Calculated properties

We ran r2SCAN on HSE06 geometries on S incorporated on the O sublattice next to interstitial F in monoclinic HfO2 (charge 0, spin 1/2, on the O site with 3 Hf at a mean 2.08 Å, about C1 symmetry, nucleus: O with 3 Hf at 2.11 to 2.14 Å and 1 S at 2.24 Å, 2.24 Å from the atom with the most spin) (remark: this charge is never the stable one) and found that its quadrupole coupling eQVzz/h of ¹⁷O is -2.83 MHz and its net spin on the atom (in its Voronoi cell) is 0.250 electrons.

When Os incorporated on the In sublattice in cubic In2O3 (charge +1, spin 1, on the In site with 6 O at a mean 2.18 Å, about Ci symmetry, nucleus: O with 1 Os at 1.99 Å and 3 In at 2.22 to 2.29 Å, 1.99 Å from the atom with the most spin, mean of 2 alike) is calculated with r2SCAN on HSE06 geometries, the quadrupole coupling eQVzz/h of ¹⁷O is -2.81 MHz and the net spin on the atom (in its Voronoi cell) is 0.111 electrons.

When Na incorporated on the Mg sublattice next to Na incorporated on the Mg sublattice in B1 MgO (charge -1, spin 1/2, about C2v symmetry, nucleus: O with 6 Mg at 2.11 to 2.19 Å, 2.64 Å from the atom with the most spin) is calculated with r2SCAN on HSE06 geometries (remark: HSE06, which gave the structure, may spread the hole too far), the quadrupole coupling eQVzz/h of ¹⁷O is -3.10 MHz and the net spin on the atom (in its Voronoi cell) is 0.176 electrons.

We ran PBEsol on HSE06 geometries on N incorporated on the O sublattice next to Si incorporated on the Al sublattice in theta-Al2O3 (charge +1, spin 1/2, on the Al site with 4 O at a mean 1.77 Å and the O site with 3 Al at a mean 1.79 Å, about C1 symmetry, nucleus: O with 1 Si at 1.64 Å and 2 Al at 1.97 to 1.98 Å, 2.69 Å from the atom with the most spin) (remark: the sign means little, as η is near 1) and found that its quadrupole coupling eQVzz/h of ¹⁷O is -3.62 MHz.

When Zn on Ga's site next to a vacancy of O in beta-Ga2O3 in C2/m (charge 0, spin 1/2, on the O site with 3 Ga at a mean 1.91 Å and the Ga site with 6 O at a mean 2.00 Å, about C1 symmetry, nucleus: O with 3 Ga at 1.84 to 1.95 Å, 1.84 Å from the atom with the most spin) is calculated with r2SCAN on HSE06 geometries (remark: this charge is never the stable one), the quadrupole coupling eQVzz/h of ¹⁷O is 6.58 MHz and the net spin on the atom (in its Voronoi cell) is 0.059 electrons.

When Nb incorporated on the Zr sublattice next to Sc incorporated on the Zr sublattice in m-ZrO2 (charge -1, spin 1/2, about C1 symmetry, nucleus: O with 1 Nb at 1.96 Å, 1 Sc at 2.11 Å and 1 Zr at 2.12 Å, 1.96 Å from the atom with the most spin) is calculated with r2SCAN on HSE06 geometries, the quadrupole coupling eQVzz/h of ¹⁷O is 1.71 MHz and the net spin on the atom (in its Voronoi cell) is 0.025 electrons.

When Y incorporated on the Zr sublattice in zircon-type ZrSiO4 (charge +1, spin 1, about C1 symmetry, nucleus: O with 1 Si at 1.60 Å, 1 Zr at 2.17 Å and 1 Y at 2.34 Å, 3.15 Å from the atom with the most spin) is calculated with r2SCAN on HSE06 geometries, the quadrupole coupling eQVzz/h of ¹⁷O is 3.42 MHz and the net spin on the atom (in its Voronoi cell) is 0.082 electrons.

When Ge incorporated on the Si sublattice next to Sn incorporated on the Si sublattice in alpha-quartz SiO2 (charge -1, spin 1/2, about C1 symmetry, nucleus: O with 1 Si at 1.59 Å and 1 Sn at 2.02 Å, 2.02 Å from the atom with the most spin) is calculated with HSE06 (remark: a lower, rearranged state exists; the sign means little, as η is near 1), the quadrupole coupling eQVzz/h of ¹⁷O is 3.77 MHz and the field-gradient asymmetry η is 0.99.